Simulation summary

Ni2Si (dinickel silicide) (space group Pnma, orthorhombic), V_Ni–P complex, minimum-energy V_Ni site, P neighbors: 8 Ni, one Si relocated to give Si_Ni + V_Si; DFT (r2SCAN); shortest P-Ni distance: 2.15 Å; distance of P from the nearest ideal Si site (a vacated one): 0.25 Å